{"compound": "orthorhombic rhodium silicide", "space_group": "#62", "system": "O at a vacancy trap on the Rh sublattice, nearest neighbors of O: 3 Si", "method": "DFT-r2SCAN", "closest O-Si contact [Å]": 1.74, "off-center displacement of O from the vacancy at the nearest ideal Rh site [Å]": 1.20}